| Formula | Space group | System | Theory | Result |
|---|---|---|---|---|
| ZrTe2 | - | atomically thin sheet | r2SCAN | vacuum work function 4.93 eV |
| Ta2HfSiC4 | P3m1 | at the lattice parameters of Ta2TiSiC4 | r2SCAN | elastic stiffness constant C33 257.4 GPa; elastic stiffness constant C44 45.96 GPa; Voigt-Reuss-Hill Poisson ratio ν_VRH 0.391; isotropic aggregate VP 5.585 km/s; isotropic aggregate VS 2.364 km/s; Debye temperature (elastic) 339.4 K |